DFT results

H atom in an interstitial position near the boundary between orthorhombic Hf₀.₅Zr₀.₅O₂(100) and amorphous Al₂O₃, 6.5 Å into orthorhombic Hf₀.₅Zr₀.₅O₂ from interface 1, bonded to 1 O in charge state +1 and to 1 Hf + 1 Zr in charge state -1 | DFT-r2SCAN (remark: one site in one model; one charge is only metastable; the H stays a proton, with its electrons on the stack's own atoms; its depth differs with its charge; the same calculation in HSE06 missed its lab check) | transition level above valence band of orthorhombic Hf0.5Zr0.5O2 (+1/0): 4.47 eV
O vacancy with 2 N in place of 2 O beside it near the interface of orthorhombic Hf0.5Zr0.5O2(100) on amorphous SiO2, within orthorhombic-phase Hf₀.₅Zr₀.₅O₂ at a distance of 0.7 Å from interface 1 | DFT-HSE06 (remark: one site in one model; involves a charge at which two N have bonded as N2 or its anion; the defect moves or rebonds away from this site; includes a wider rearrangement of the stack; its depth differs with its charge; this method missed its lab check) | transition level above valence band of orthorhombic Hf0.5Zr0.5O2 (+6/+4): 1.57 eV